{"compound": "Y2O3", "space_group": "R-3c", "method": "TPSS", "remark": "doubtful: it includes the strain energy of another functional's geometry", "energy difference ΔE with respect to the Ia-3 phase [meV/atom]": 47.19}
{"compound": "LiMoPO", "space_group": "Pmma", "system": "+2.4% biaxial strain in the (100) plane, other dimensions held", "method": "DFT-r2SCAN", "near-Fermi-level density of states (DOS, window half-width ≈ 0.2 eV) [states/eV per atom]": 0.602, "E(ε) − E(0) [meV/atom]": 8.555, "mean in-plane stress (negative in compression) [GPa]": 3.937}
{"compound": "Ag4SnSiS6", "space_group": "#8", "system": "[100]–[010] shear strain: +3%", "method": "DFT-PBEsol", "remark": "doubtful: the gap is so narrow that the bands may be crossed or inverted", "calculated smallest valence-to-conduction band gap at the same k-point [eV]": 0.198}
{"compound": "B2AsBi", "space_group": "#160", "system": "[11-20] axis strained uniaxially by -1%", "method": "DFT-r2SCAN", "length of lattice vector a [Å]": 3.635, "cell parameter along the c axis [Å]": 35.78, "ρ [g/cm^3]": 7.478, "mean nearest-neighbour (NN) spacing [Å]": 2.153, "minimum first-shell distance around Bi [Å]": 2.269, "largest Bi–ligand distance in the first coordination shell [Å]": 2.396}
{"compound": "HfZrTa6Ge4", "space_group": "#38", "method": "optB88-vdW", "remark": "doubtful: it includes the strain energy of another functional's geometry", "formation energy [eV atom⁻¹]": -0.34}
{"compound": "TaPt4Al5", "space_group": "#123", "system": "constrained to the TaNi4Al5 lattice", "method": "r²SCAN-L", "calculated bandgap [eV]": 0.00}
{"compound": "Sc4ZrFe5", "space_group": "#123", "system": "4 GPa", "method": "DFT-r2SCAN", "remark": "doubtful: the run may have ended in a false, metastable or unconverged electronic or spin state", "near-Fermi-level density of states (DOS, window half-width ≈ 0.2 eV) [states/eV per atom]": 0.755, "DOS spin polarization near EF [%]": -45.08, "maximum site-projected spin moment [Bohr magnetons]": 2.373}
{"compound": "V5ReFe4", "space_group": "#123", "method": "PBEsol+DMFT", "highest long-lived on-site d-electron moment in the paramagnetic (PM) phase [Bohr magnetons]": 0.699, "max. d-shell μ_inst [Bohr magnetons]": 1.881, "quasiparticle mass enhancement": 1.744}
{"compound": "C10H8BrP3O2", "space_group": "#11", "method": "rVV10", "me* [m_e]": 2.26}
{"compound": "La6GeSb2", "space_group": "#38", "method": "DFT-r2SCAN", "near-Fermi-level density of states (DOS, window half-width ≈ 0.2 eV) [states/eV per atom]": 1.043}
{"compound": "Ge2SeTe", "space_group": "#8", "method": "mBJ", "calculated smallest valence-to-conduction band gap at the same k-point [eV]": 0.852}
{"compound": "fluorite-type PtSn2", "space_group": "Fm-3m", "system": "-1.5% biaxial strain in the (111) plane", "method": "HISS+SOC", "calculated bandgap [eV]": 0.00}
{"compound": "Ru6CoAu", "space_group": "Pm-3", "system": "on the lattice of Ru6CoCu", "method": "DFT-PBEsol", "R(589 nm) [%]": 74.12, "refractive index n (λ = 589 nm)": 2.458, "imaginary part of the refractive index at 589 nm": 5.103, "refractive index n (λ = 193 nm)": 0.833, "imaginary part of the refractive index at 193 nm": 2.238}
{"compound": "Al2Ir", "space_group": "#141", "method": "MACE-MPA-0 (machine-learned potential)", "elastic stiffness coefficient c11 [GPa]": 279.0, "elastic stiffness coefficient c12 [GPa]": 88.19, "elastic stiffness coefficient c13 [GPa]": 67.87, "elastic stiffness coefficient c33 [GPa]": 218.4, "elastic stiffness coefficient c44 [GPa]": -48.38}
{"compound": "K2NiF4-type Ca2GeO4", "space_group": "I4/mmm", "system": "-1.5% biaxial strain in the (001) plane", "method": "DFT-HSE06", "calculated smallest valence-to-conduction band gap at the same k-point [eV]": 5.807, "mh* (harmonic average over directions) [m_e]": 1.237, "E(ε) − E(0) [meV/atom]": 4.778, "mean in-plane stress (negative in compression) [GPa]": -4.220}
{"compound": "Rb4Mg2SnSi", "space_group": "#38", "method": "PBEsol+D3(BJ)", "remark": "doubtful: the gap is so narrow that the bands may be inverted", "mh* (harmonic average over directions) [m_e]": 1.314}
{"compound": "HfSnPtTe6", "space_group": "P3m1", "system": "at 1.5 GPa", "method": "r²SCAN+D3(BJ)", "near-Fermi-level density of states (DOS, window half-width ≈ 0.2 eV) [states/eV per atom]": 0.305}
{"compound": "C22H24Se4", "space_group": "P-1", "method": "r²SCAN+D3(BJ)", "remark": "without LO-TO splitting", "ω_max(Γ) [1/cm]": 3201}
{"compound": "HfSiGe2O8", "space_group": "#12", "method": "DFT-PBEsol", "formation energy [eV atom⁻¹]": -2.44}
{"compound": "Cs2AgAuS2", "space_group": "#40", "method": "HISS+SOC", "calculated bandgap [eV]": 1.24}
{"compound": "Ta2O5", "space_group": "#59", "method": "DFT-PBEsol", "length of lattice vector a [Å]": 3.845, "length of lattice vector b [Å]": 13.02, "cell parameter along the c axis [Å]": 3.866, "ρ [g/cm^3]": 7.584, "mean nearest-neighbour (NN) spacing [Å]": 1.932, "minimum first-shell distance around Ta [Å]": 1.903, "experiment": "Ta2O5 (rhombic): density = 8.2 g/cm³"}
{"compound": "V2CoNiSi2", "space_group": "#115", "system": "biaxially strained by +0.5% in the (001) plane", "method": "DFT-PBEsol", "remark": "doubtful", "DOS spin polarization near EF [%]": 23.13}
{"compound": "GaSb3S3Te3", "space_group": "Pm", "system": "-1.5% uniaxial strain along [010], other dimensions held", "method": "r²SCAN+D3(BJ)", "R(589 nm) [%]": 54.21, "refractive index n (λ = 589 nm)": 4.626, "imaginary part of the refractive index at 589 nm": 2.959, "refractive index n (λ = 193 nm)": 1.201, "imaginary part of the refractive index at 193 nm": 1.727}
{"compound": "Fe2PdNi5", "space_group": "#55", "system": "biaxially strained by -1% in the (001) plane", "method": "DFT-PBEsol", "near-Fermi-level density of states (DOS, window half-width ≈ 0.4 eV) [states/eV per atom]": 0.882, "DOS spin polarization near EF [%]": -62.75, "maximum site-projected spin moment [Bohr magnetons]": 2.909, "E(ε) − E(0) [meV/atom]": 1.940, "mean in-plane stress (negative in compression) [GPa]": -2.664}
{"compound": "TaW3Se7Te", "space_group": "#156", "method": "HSE06+D3(BJ)", "near-Fermi-level density of states (DOS, window half-width ≈ 0.4 eV) [states/eV per atom]": 0.196}
{"compound": "Pb2GaO3Br", "space_group": "#129", "system": "9 GPa", "method": "r²SCAN+rVV10", "calculated bandgap [eV]": 1.95}
{"compound": "TaRh6Al5", "space_group": "#65", "method": "DFT-PBEsol", "atomic volume [A^3/atom]": 13.7}
{"compound": "VSSe", "space_group": "P63mc", "method": "rev-vdW-DF2", "remark": "not the ground state; doubtful", "bulk modulus K [GPa]": 47}
{"compound": "La3AlO6", "space_group": "#148", "system": "9 GPa", "method": "mBJ", "remark": "doubtful", "me* [m_e]": 8.36}
{"compound": "AlIn5P6", "space_group": "#157", "method": "PBEsol+D3(BJ)", "calculated bandgap [eV]": 0.90}
{"compound": "Y6WS12", "space_group": "#148", "system": "-2.4% biaxial strain in (0001), no Poisson relaxation", "method": "DFT-HSE06", "calculated smallest valence-to-conduction band gap at the same k-point [eV]": 1.445, "mh* (harmonic average over directions) [m_e]": 0.617, "E(ε) − E(0) [meV/atom]": 15.52, "mean in-plane stress (negative in compression) [GPa]": -4.599}
{"compound": "Ni2Ag6In", "space_group": "#71", "method": "DFT-PBEsol", "θD^el [K]": 258.5}